Calculated properties

r2SCAN predicts that orthorhombic TiAg2BaO4 (space group I222, no. 23) has a constant-volume specific heat capacity at 298 K of 0.362 J/(g K).

r²SCAN+rVV10 gives monoclinic In2CaBa2P4 (space group C2/m, no. 12) a constant-volume specific heat capacity at 298 K of 0.315 J/(g K).

r2SCAN gives M′-type TaSmO4 a constant-volume specific heat capacity at 298 K of 0.289 J/(g K).

r2SCAN gives wurtz-stannite SnCdLi2S4 a constant-volume specific heat capacity at 298 K of 0.473 J/(g K).

r²SCAN+rVV10 gives MgGa2Te2Se2 (space group P1) a constant-volume specific heat capacity at 298 K of 0.286 J/(g K).

r²SCAN+U predicts that cubic CrRb2F6 (space group Fm-3m, no. 225) has a constant-volume specific heat capacity at 298 K of 0.571 J/(g K).

r²SCAN+U gives AgNiGaF6 (space group P-31c) a constant-volume specific heat capacity at 298 K of 0.542 J/(g K).

r²SCAN+U predicts that BaMn3(P2O7)2 (space group P21/c) has a constant-volume specific heat capacity at 298 K of 0.567 J/(g K).

r2SCAN gives orthorhombic CaNaAsO4 (space group Pnma, no. 62) a constant-volume specific heat capacity at 298 K of 0.659 J/(g K).

r²SCAN+rVV10 gives orthorhombic Cs2P2S6 (space group Immm, no. 71) a constant-volume specific heat capacity at 298 K of 0.416 J/(g K).

r2SCAN gives rhombohedral GaZn2SbO6 (space group R3, no. 146) a constant-volume specific heat capacity at 298 K of 0.455 J/(g K).

r2SCAN predicts that triclinic Zn7Ba2F18 (space group P-1, no. 2) has a constant-volume specific heat capacity at 298 K of 0.549 J/(g K).